Simulation summary

HSE12 run on tetragonal Zn2OS (No. 122), (110) face, 3.5 Å film (remark: doubtful: it includes the strain energy of another functional's geometry) finished: surface energy = 0.40 J/m²
SG4 run on L10 PtHg, (110) face, 4.2 Å film (remark: doubtful: it includes the strain energy of another functional's geometry) finished: surface energy = 1.14 J/m²